First-principles data

Formula	Symmetry	Case	Functional	Remark	Result
Al7P2As3Sb2	R3m	neutral As monovacancy (V_As) (site 3 of 3), 56-atom supercell	optB86b-vdW	doubtful: the moment doesn't fit the electron count, so bands are partly filled on this k-mesh	computed energy gap between occupied and unoccupied states 0.000 eV
Rb2OsF2Br4	C2/m	Ta-on-Os substitution (Ta_Os), 1 of 4 replaced	r2SCAN	-	lattice parameter a 11.99 Å; lattice parameter b 7.560 Å; c-axis lattice parameter 7.446 Å; mean distance between the dopant and its 2 nearest neighbours 1.908 Å; volume change per atom 0.783 %
Sn2Si3C2Ge3	I-4m2	In-on-Si substitution (In_Si) (next to 4 C), 1 of 15 replaced	BEEF-vdW	doubtful: it includes the strain energy of another functional's geometry	energy of substitution -1.15 eV
Fe2CoGe	F-43m	Zr-on-Co substitution (Zr_Co), 1 of 8 replaced	PBEsol	doubtful	net spin magnetization integrated over the cell 39.67 Bohr magnetons
ScNi4Au	F-43m	-	r²SCAN+rVV10	-	formation energy from the elements -0.38 eV/atom
CuCNS	P6_3mc	Ga-on-Cu substitution (Ga_Cu), 1 of 8 replaced	optB86b-vdW	doubtful: it includes the strain energy of another functional's geometry	energy of substitution 0.65 eV
Mn3Sb	-	(111)-cut slab, thickness ≈ 9 Å, Rh substituted for the outermost Mn	PBEsol	-	net magnetization 0.93 μB/atom
WAlO4	C2/m	Se-on-W substitution (Se_W), 1 of 6 replaced	HSE06	-	computed widest gap in the density of states around E_F 2.410 eV; computed energy gap between occupied and unoccupied states 2.410 eV
Pt4Cu5	I4/mmm	(100)-oriented surface, t_film = 3.9 Å	r2SCAN	-	surface energy γ 2.07 J/m2
Mg4LaCu	P-62m	Ag substituting for Mg (next to 2 Cu, 2 La and 8 Mg), 1 in 24	HSE03	-	density of states within about 0.4 eV of the Fermi energy 0.558 states/eV per atom
Pt7ZnSi2	I4/mmm	neutral Zn-on-Pt antisite (12-fold site), 30-atom cell	r2SCAN	-	average outward breathing displacement of the defect's nearest neighbours -0.026 Å; maximum host-atom displacement Δr_max 0.074 Å
CaNbRh	P4/nmm	Ba substituting for Ca, 1 in 8	PBEsol	-	energy of substitution 0.72 eV
Sr3Ni3Ga4	R3m	neutral Ga monovacancy (V_Ga) (6-fold site), 30-atom supercell	vdW-DF-cx	doubtful: the average over energy may be far from the value at the Fermi level itself, and can even change the other way	density of states within about 0.4 eV of the Fermi energy 0.564 states/eV per atom
LiMnPO5	P-1	neutral Mn-on-Li antisite (Mn_Li), 32-atom supercell	r2SCAN	-	computed widest gap in the density of states around E_F 0.501 eV; computed energy gap between occupied and unoccupied states 0.501 eV
TaFeSi	Pnma	(100)-oriented surface, t_film = 6.1 Å	PBEsol+DMFT	doubtful: the result may owe much to the strain of another method's geometry	highest long-lived on-site d-electron moment in the paramagnetic (PM) phase 1.448 Bohr magnetons; maximum instantaneous local moment of a d shell 2.175 Bohr magnetons; mass enhancement m*/m 1.992
tungsten monoboride (WB)	C2/c	S-on-B substitution (S_B), 1 of 14 replaced	r2SCAN	-	lattice parameter a 3.169 Å; lattice parameter b 8.348 Å; c-axis lattice parameter 3.219 Å; mean distance between the dopant and its 2 nearest neighbours 2.295 Å; volume change per atom 2.918 %
La3Pt2NiIn3	P31m	neutral In monovacancy (V_In), pure-element reservoirs, 27-atom supercell	SevenNet-l3i5 (machine-learned potential)	-	E_f 1.36 eV
PdNb2Se6	C2/m	-	rVV10	-	atomic volume 22.9 Å^3/atom
MgHf2Ni9	P4/mmm	W-on-Hf substitution (W_Hf), 1 of 8 replaced	r2SCAN	doubtful	energy of substitution 1.42 eV
Hf6Zn7	R-3m	-	r2SCAN	-	atomic volume 17.2 Å^3/atom
KYGeS4	P2_1	Te-on-S substitution (Te_S) (site 3 of 4), 1 of 16 replaced	HSE06	-	lattice parameter a 6.564 Å; lattice parameter b 6.777 Å; c-axis lattice parameter 8.807 Å; mean distance between the dopant and the closest atom 2.532 Å; volume change per atom 3.267 %
distrontium cerium oxide (Sr2CeO4)	Pbam	(010)-oriented surface, t_film = 10.3 Å	HSE06	-	computed electronic band gap 4.03 eV
CdZn2O3	I-4m2	(100) surface, 8.3 Å film	PET-OMat-S+D3(BJ) (machine-learned potential)	-	surface energy γ 1.10 J/m2
Ga3S4	I4_1/amd	neutral Ga monovacancy (V_Ga) (4-fold site), 28-atom supercell	BEEF-vdW	-	density of states within about 0.4 eV of the Fermi energy 0.137 states/eV per atom
Ba2Cu3VS6	C2/c	Cl substituting for S (4-fold site), 1 in 12	r2SCAN	-	net spin magnetization integrated over the cell 1 Bohr magnetons; largest atomic spin magnetic moment 1.029 Bohr magnetons
Na4GaI5	C2/m	(100) surface, 19.7 Å film	PBEsol	-	ionization potential 4.83 eV
BaSr7Pd2Au6	Fmm2	-	PBEsol	-	formation energy from the elements -0.68 eV/atom
TaWCo9Cu	R3m	Nb-on-Ta substitution (Nb_Ta), 1 of 4 replaced	r²SCAN+rVV10	doubtful: it includes the strain energy of another functional's geometry	energy of substitution 0.25 eV
Al3B5N5P3	Cm	-	r²SCAN+D3(BJ)	-	computed minimum direct band gap 2.283 eV
Ag2CdSiTe4	I-42m	-	PBEsol	-	formation energy from the elements -0.10 eV/atom
ZrTa2MoS8	Pmm2	-	r²SCAN+D3(BJ)	doubtful: two programs disagree under rVV10	net magnetization 0.08 μB/atom
SrAu2ZnSn	I-4m2	(100)-oriented surface, t_film = 11.0 Å	SG4	-	workfunction 3.72 eV